DFT results

At the HSE06 level, CuInSiS4 in I-4 shows a computed Eg of 2.81 eV.

At the r²SCAN+rVV10 level, Hf3B4 in Immm shows a bulk elastic modulus of 226 GPa.

In the lab, ClCrO (Pmmn) shows a formation enthalpy of -566.47 kJ/mol (298 K). At the r²SCAN+rVV10 level, ClCrO in Pmmn shows a formation enthalpy of -2.06 eV per atom.

According to HISS, Au₇PS₆ in P2₁3 has a computed bandgap energy Eg from HISS of 2.84 eV and an offset of the lowest direct gap above the band gap calculated with HISS of 0.00 eV.